| Compound | Space group | Case | Functional | Shear modulus [GPa] | Young's modulus [GPa] |
|---|---|---|---|---|---|
| Ni6Si2B | P-62m | - | DFT (PBE) | 77 | 206 |
| Be5CoNi2 | P4/mmm | - | r2SCAN meta-GGA | 131 | 316 |
| tantalum dioxyfluoride | Pnma | - | r2SCAN+rVV10 | 54 | 131 |
| Ag2O4Pd | P42/mmc | NM calculation | DFT (PBE) | 24 | 69 |
| ScBeAlC2 | P3m1 | - | r2SCAN meta-GGA | 158 | 369 |
| Al2CuGa2Ni5 | R-3m | - | r2SCAN meta-GGA | 46 | 127 |
| CuCoO2(OH)2 | Pm | - | r2SCAN+rVV10 | 112 | 278 |
| CaMg3Si3Yb2 | Amm2 | - | r2SCAN meta-GGA | 48.9 | 114 |
| C5GdTa2V2 | R-3m | - | r2SCAN meta-GGA | 182 | 441 |
| AuEuSi | P-6m2 | - | r2SCAN meta-GGA | 29 | 77 |
| CsCl-type RuV | - | - | DFT (PBE) | 81 | 219 |
| strontium cobalt vanadate | I41cd | - | r2SCAN+U | 45 | 117 |